Computed values

Mg6TiO8 (#225), hydrogen in an interstitial position (H_i) by r²SCAN with HSE06 band edges -> ZPL (h⁺ capture at q = 0) 4.60 eV, relaxation energy for hole capture in charge state 0 0.91 eV, mean phonon energy of the q → q + 1 hole-capture transition with q = 0 74 meV, lower limit of the Huang-Rhys parameter for hole capture at q = 0 12.3, classical barrier ΔE_b for non-radiative hole capture in the 0 charge state 3.76 eV, peak emission energy E_em for hole capture at charge 0 (if radiative) 3.70 eV
4H-zinc sulfide, neutral vacant sulfur site (Vac_S), 2b site (1/3, 2/3, 0.44), S-rich conditions by DFT-r2SCAN -> energy of formation 4.07 eV
YSc2N3 (P-3m1), interstitial H, in the growth that favours it most by r²SCAN with HSE06 band edges -> defect formation energy with E_F halfway between the VBM and CBM 0.91 eV
Na2CaP2S6·8H2O (#15), self-trapped hole polaron by r²SCAN+rVV10 -> energy gain upon self-trapping 0.50 eV, level energy relative to the VBM (E − E_VBM) 1.45 eV, strain energy of the distorted lattice 0.95 eV
HgIn2Te2 (P21/m), (001) surface, ending in Te over In by r²SCAN+rVV10 -> isotropic surface stress f (tensile positive) 0.4 N/m
VOTe (#59) by r²SCAN+rVV10 -> nearest-neighbour V–O distance 1.96 Å, nearest-neighbour V–Te distance 3.01 Å
B1 magnesium oxide, neutral vacant magnesium site (Vac_Mg), in the magnesium-rich limit by DFT-r2SCAN -> unrelaxed defect formation energy 9.92 eV, change in net magnetisation 2 Bohr magnetons
berthierite (FeSb2S4), (001)-oriented surface, S-terminated, with S and Fe beneath, from the bulk band edges by DFT-HSE06 -> ionization potential 6.25 eV
barium zincate (#152), (01-12)-oriented surface, O-terminated, with O and Zn beneath, from the bulk band edges by DFT-HSE06 -> ionization potential 5.84 eV
corundum-type Mg4Ta2O9 (#165), lithium at the magnesium position (Li_Mg), Wyckoff 4d, x = 1/3, y = 2/3, z = 0.31 by DFT-HSE06 (remark: further charges may be stable) -> transition level ε(−1/+1) measured from the VBM 0.91 eV, transition level ε(−1/+1) measured down from the CBM 5.13 eV
SrZr(BO3)2 (#148), (10-14)-oriented surface, O-terminated, with O and SrZrB2O2 beneath by DFT-r2SCAN -> E_surf 0.86 J/m²
AgGaTe2 (P-4m2), (001) surface, ending in half a plane of Ag over Te by r²SCAN+rVV10 -> outward displacement of the outermost Ag atoms relative to the slab centre -1.23 Å
barium hexafluorosilicate (#166), boron at the silicon position (B_Si), at the chemical potential limit most favorable to the defect by r²SCAN with HSE06 band edges -> formation energy (charge +1, Fermi level at VBM) 1.64 eV, formation energy (charge 0, Fermi level at VBM) 2.68 eV, formation energy (charge -1, Fermi level at VBM) 5.17 eV
beta-lithium orthotantalate, antisite tantalum on the lithium sublattice (Ta_Li), 8f position, fractional coordinates 0.04, 0.1, 0.13, synthesis conditions most favouring the defect by r²SCAN with HSE06 band edges (remark: further charges may be stable) -> formation energy (charge +4, Fermi level at VBM) -14.19 eV, formation energy (charge +3, Fermi level at VBM) -10.15 eV, formation energy (charge +2, Fermi level at VBM) -6.29 eV, formation energy (charge +1, Fermi level at VBM) -1.86 eV, formation energy (charge 0, Fermi level at VBM) 2.75 eV, formation energy (charge -1, Fermi level at VBM) 7.79 eV
Al4SbAs3 (P-43m), C on Sb's site by r²SCAN+rVV10 with HSE06 band edges -> transition level ε(−1/0) measured from the VBM 0.08 eV, transition level ε(−1/0) measured down from the CBM 1.28 eV
GdPS (#62), (101)-oriented surface, Gd-terminated, with Gd and S beneath, from the bulk band edges by DFT-HSE06 -> ionization potential 4.25 eV